DFT results

cubic CaMgYTaO6 in F-43m, no. 216; SevenNet-l3i5 (machine-learned potential); ΔH_f -2.88 eV per atom
hexagonal Co4PdCu intermetallic in P-6, no. 174; HSEsol; electronic density of states near the Fermi level (within about 0.2 eV) 0.367 states/eV per atom; electron spin polarization in an energy window around E_F -37.11 %; highest spin moment of any atom 2.179 μ_B
rhombohedral hafnium cobalt silicide HfCoSi in R-3m, no. 166; r²SCAN; electronic density of states near the Fermi level (within about 0.2 eV) 0.305 states/eV per atom; G_VRH 63.42 GPa; E_Hill 167.7 GPa; C11 229.0 GPa; C12 145.1 GPa; C13 112.4 GPa
trigonal ordered GaTe0.5S0.5 in P3m1, no. 156, P3m1 order with 17% unlike pairs; LDA (remark: doubtful: it includes the strain energy of another functional's geometry); energy relative to the P63mc ordering 0.629 meV per atom
tetragonal La4SbS7 in P-4m2, no. 115; r²SCAN; electronic density of states near the Fermi level (within about 0.4 eV) 0.203 states/eV per atom
tetragonal SrCu2GeS4 in I-42m, no. 121; PBEsol+D3(BJ); calculated smallest direct gap 0.438 eV
orthorhombic scandium carbide Sc4C in Cmce, no. 64; r²SCAN; electronic density of states near the Fermi level (within about 0.2 eV) 1.566 states/eV per atom
spinel zinc gallium oxide, +1.6% uniaxial strain along [001], other dimensions held; PBEsol+U; electron band mass 0.23 mₑ
monoclinic TlAsP2S6 in P21, no. 4; PET-MAD-S 1.6 (machine-learned potential) (remark: without LO-TO splitting); highest-frequency Γ mode without LO–TO splitting 646 cm-1
orthorhombic Ca2PtCuAl4 intermetallic in Amm2, no. 38; GGA-PBEsol; theoretical density 4.889 g cm⁻³; average nearest-neighbor distance 2.611 Å; cell parameter a 7.068 Å; lattice constant b 4.145 Å; c-axis lattice parameter 10.36 Å; mean distance between the Ca site and its first-shell neighbors 3.360 Å
orthorhombic Ru5Al6 intermetallic in Immm, no. 71; PET-OMat-S (machine-learned potential); lowest zone-centre optic mode frequency (negative when imaginary) 105.8 cm-1
GaSbAl4N2P4 in Cm; GGA-PBEsol (remark: doubtful); static dielectric constant κ 18.8
CaMgMo2N6 in P1, -2% biaxial strain in the (010) plane; GGA-PBEsol (remark: doubtful: it relaxed to a cell whose proportions differ from the given one's by over 8%); mean atomic volume 13.5 Å³/atom
tetragonal CaSb2O4 in I4/mmm, no. 139; TASK; harmonic average of the effective mass of holes over crystal directions 1.943 mₑ
tetragonal MgPd5Sn intermetallic in P4/mmm, no. 123; r²SCAN; reflectivity at 589 nm 59.34 %; refractive index at a wavelength of 589 nm 2.861; imaginary refractive index (589 nm) 3.639; refractive index at a wavelength of 193 nm 1.096; imaginary refractive index (193 nm) 1.536
InSiO3 in P-31m, -1% uniaxial strain along [1-100]; mBJ; electron band mass 0.46 mₑ